FrRbHgF4 (I4mm) by r²SCAN -> energy offset between the first and second valence bands 0.07 eV
calcium yttrium bismuth selenide (CaYBiSe4) (P2/m, no. 10) by r2SCAN+rVV10 -> energy offset between the first and second valence bands 0.55 eV